Crystal & Symmetry & Case & Theory & Remark & Result & measured \\
\hline
chalcopyrite silver gallium telluride & - & - & DFT-HSE06 & - & heat of formation -0.4 eV atom⁻¹ & formation enthalpy = -119.6 kJ/mol (298 K, EMF) \\
Ra$_{2}$LaAsO$_{6}$ & Fm$\bar{3}$m & - & DFT-PBEsol & - & atomic volume 15 Å3/atom & - \\
Sc15In16AsO48 & R3 & - & r²SCANh & - & heat of formation -2.7 eV atom⁻¹ & - \\
GaAlN2 & Pna21 & - & DFT-HSE06 & - & calculated E$_{g}$ (direct) 4.39 eV; calculated band gap in the presence of spin-orbit coupling 4.39 eV & - \\
SrHfGeO5 & C2/c & - & evGW0 & - & calculated band-gap energy 6.6 eV & - \\
double perovskite Sr$_{2}$ZnUO$_{6}$ & - & - & HSE06 with spin-orbit coupling where it matters, over all directions & or more & electron effective mass 50.00 m0 & - \\
La$_{2}$PdCu$_{5}$ & Cmcm & (130) surface & DFT-r2SCAN & perhaps lowered by a distortion & specific surface energy 1.0 J/m2 & - \\
Nb$_{4}$AlSnC$_{2}$ & P$\bar{6}$m2 & - & DFT-r2SCAN & - & elastic shear modulus 100 GPa; tensile modulus 253 GPa & - \\